At the r2SCAN+rVV10 level, tetragonal HfO$_{2}$:Si (P42/nmc, Si at 6.25% of cations) (in-plane lattice fixed to the polar phase's (001) plane at -2% biaxial strain, most stable orientation of this phase, one Hf$_{30}$Si$_{2}$O$_{64}$ special quasirandom structure) (remark: the tetragonal cell is distorted, and is tetragonal only on average) shows a mean Si charge state from Bader partitioning, positive for electron loss of 3.31 e, a mean Hf charge state from Bader partitioning, positive for electron loss of 2.73 e and a mean O charge state from Bader partitioning, positive for electron loss of -1.38 e.